Simulation summary

With r²SCAN, we obtain for the (010) surface of AlGaSb2 [Cm] (8.4 Å film) (remark: doubtful: it includes the strain energy of another functional's geometry) a surface energy γ of 0.44 J m⁻².